Cu$_{3}$S$_{4}$Zr in No. 215 was studied in PET-OMat-S (machine-learned potential), where its lowest optical-branch frequency at the BZ center (negative for an imaginary mode) equals 71.86 cm^-1.
Within MACE-MPA-0 (machine-learned potential), O$_{6}$Rh$_{2}$Sr in No. 162 is found to have a lowest optical-branch frequency at the BZ center (negative for an imaginary mode) of 90.59 cm^-1.
GeNiV in No. 189 was studied in SevenNet-l3i5 (machine-learned potential), where its lowest optical-branch frequency at the BZ center (negative for an imaginary mode) equals 75.87 cm^-1.
Within SevenNet-l3i5+D3(BJ) (machine-learned potential), NaHTe in P4/nmm is found to have a lowest optical-branch frequency at the BZ center (negative for an imaginary mode) of -182.7 cm^-1.
Ag$_{6}$SbTa in No. 123 was studied in PBEsol, where its lowest optical-branch frequency at the BZ center (negative for an imaginary mode) equals 70.33 cm^-1.
Within MACE-MPA-0 (machine-learned potential), Ge$_{2}$PtSr in No. 166 is found to have a lowest optical-branch frequency at the BZ center (negative for an imaginary mode) of 77.18 cm^-1.
Ag$_{5}$LaS$_{4}$ in No. 12 was studied in PET-OMAD-S (machine-learned potential), where its lowest optical-branch frequency at the BZ center (negative for an imaginary mode) equals -42.32 cm^-1.
Within MACE-MPA-0 (machine-learned potential), AsSeTa in No. 129 is found to have a lowest optical-branch frequency at the BZ center (negative for an imaginary mode) of 62.33 cm^-1.
CoZr4N5 in I4/m was studied in PBEsol (remark: not the ground state), where its lowest optical-branch frequency at the BZ center (negative for an imaginary mode) equals -66.82 cm^-1.
C$_{4}$H$_{10}$N$_{2}$S$_{4}$ in No. 14 (under 8 GPa) was studied in vdW-DF3-opt2, where its lowest optical-branch frequency at the BZ center (negative for an imaginary mode) equals 46.81 cm^-1.
Within PET-OMat-S (machine-learned potential), Fe$_{2}$Hf in No. 227 is found to have a lowest optical-branch frequency at the BZ center (negative for an imaginary mode) of 133.6 cm^-1.
Within PET-OMat-S (machine-learned potential), La4PdPtAl2 in Pmm2 is found to have a lowest optical-branch frequency at the BZ center (negative for an imaginary mode) of 27.14 cm^-1.
Ag$_{5}$Pd$_{5}$Sn$_{2}$ in No. 25 (ordered, space group Pmm2, 58% unlike pairs) was studied in MACE-MPA-0 (machine-learned potential), where its lowest optical-branch frequency at the BZ center (negative for an imaginary mode) equals 48.45 cm^-1.
Within PET-OMat-S (machine-learned potential), CoTa$_{4}$W$_{5}$ in No. 123 is found to have a lowest optical-branch frequency at the BZ center (negative for an imaginary mode) of 40.22 cm^-1.
Within PET-OMat-S (machine-learned potential), Ga$_{4}$Pd$_{3}$RuSr$_{2}$ in No. 115 is found to have a lowest optical-branch frequency at the BZ center (negative for an imaginary mode) of 53.47 cm^-1.
Cr$_{2}$GaN in No. 166 was studied in MACE-MPA-0 (machine-learned potential), where its lowest optical-branch frequency at the BZ center (negative for an imaginary mode) equals 82.65 cm^-1.
N$_{3}$Zr$_{4}$ in No. 160 was studied in MACE-MPA-0 (machine-learned potential), where its lowest optical-branch frequency at the BZ center (negative for an imaginary mode) equals 73.98 cm^-1.
Within PBEsol, CoNbNi in No. 63 is found to have a lowest optical-branch frequency at the BZ center (negative for an imaginary mode) of 121.2 cm^-1.
Within SOGGA, AuNi$_{3}$O in No. 221 is found to have a lowest optical-branch frequency at the BZ center (negative for an imaginary mode) of 139.1 cm^-1.
CAsF5N2OSe2 in P21/c was studied in rVV10, where its lowest optical-branch frequency at the BZ center (negative for an imaginary mode) equals 20.57 cm^-1.
Within PBEsol, As$_{4}$Rh$_{3}$V in No. 6 is found to have a lowest optical-branch frequency at the BZ center (negative for an imaginary mode) of 98.39 cm^-1.
Within PET-OMat-S (machine-learned potential), PdSi$_{2}$ in No. 12 is found to have a lowest optical-branch frequency at the BZ center (negative for an imaginary mode) of 72.01 cm^-1.
Within PET-OMat-S+D3(BJ) (machine-learned potential), C$_{4}$H$_{3}$N$_{3}$ in No. 7 (under 3 GPa) is found to have a lowest optical-branch frequency at the BZ center (negative for an imaginary mode) of 81.27 cm^-1.
Within MACE-MPA-0 (machine-learned potential), Ba$_{3}$O$_{9}$Sc$_{4}$ in No. 148 is found to have a lowest optical-branch frequency at the BZ center (negative for an imaginary mode) of 51.96 cm^-1.
Within PBEsol, defect zinc-blende P$_{4}$Si$_{3}$ is found to have a lowest optical-branch frequency at the BZ center (negative for an imaginary mode) of 142.5 cm^-1.
Within PET-OMat-S (machine-learned potential), Ag$_{4}$AuIn in No. 65 is found to have a lowest optical-branch frequency at the BZ center (negative for an imaginary mode) of 56.79 cm^-1.
Within r2SCAN+rVV10, As$_{2}$BiSn in No. 160 is found to have a lowest optical-branch frequency at the BZ center (negative for an imaginary mode) of 24.58 cm^-1.
Within PBEsol, PoY in No. 194 is found to have a lowest optical-branch frequency at the BZ center (negative for an imaginary mode) of 79.97 cm^-1.
Within PBEsol, SnU in No. 123 is found to have a lowest optical-branch frequency at the BZ center (negative for an imaginary mode) of 87.85 cm^-1.
Within MACE-MPA-0 (machine-learned potential), SrTaSbO6 in P312 is found to have a lowest optical-branch frequency at the BZ center (negative for an imaginary mode) of 91.17 cm^-1.
Within PET-OMAD-S (machine-learned potential), BaYAg4 in F-43m is found to have a lowest optical-branch frequency at the BZ center (negative for an imaginary mode) of 67.68 cm^-1.
Within PBEsol, ordered Ba$_{0.5}$Sr$_{0.5}$In$_{2}$O$_{4}$ in No. 162 is found to have a lowest optical-branch frequency at the BZ center (negative for an imaginary mode) of -155.4 cm^-1.